DFT results

In on Al's site near the interface of Al2O3 on As-terminated In0.5Ga0.5As(001), 5.1 Å into the amorphous Al2O3 from interface 1, the upper As-terminated (001) face of In0.5Ga0.5As against Al2O3, at a site bonded to 5 O by HISS (remark: one site in one model; one charge is only metastable; the glass itself may hold the carrier; includes a wider rearrangement of the stack; not converged with the cell's size; the same calculation in HSE06 missed its lab check) => Fermi level position above the In0.5Ga0.5As VBM where the stable charge state changes between 0 and -1 1.53 eV, Fermi level position above the In0.5Ga0.5As VBM where the stable charge state changes between 0 and -2 1.02 eV
near-interface V_In in a pseudomorphic In0.5Ga0.5As/InP(001) heterostructure, 8.1 Å inside the In0.5Ga0.5As layer from interface no. 1, 4-fold As coordination by HISS (remark: one site in one model; a metastable level in HSE06; the defect moves or rebonds away from this site; the same calculation in HSE06 missed its lab check) => Fermi level position above the In0.5Ga0.5As VBM where the stable charge state changes between +3 and +2 0.45 eV, Fermi level position above the In0.5Ga0.5As VBM where the stable charge state changes between 0 and -1 0.24 eV